DFT results

compound  case  functional  remark  a_iso(¹⁷O) [MHz]  anisotropic part b of the ¹⁷O hyperfine interaction (A∥ = a_iso + 2b) [MHz]  eQV_zz/h at the ¹⁷O nucleus [MHz]  spin-up minus spin-down electron count in the atom's Voronoi cell [electrons]
theta-Al2O3  Mg_Al–F_O complex, charge +1, spin 1/2, on the O site with 3 Al at a mean 1.83 Å and the Al site with 6 O at a mean 1.93 Å, about C1 symmetry, nucleus: O with 2 Al at 1.83 to 1.98 Å and 1 Mg at 2.10 Å, with the most spin  PBEsol on HSE06 geometries  HSE06, which gave the structure, may spread the hole too far  -18.2  -65.8  -6.02  0.444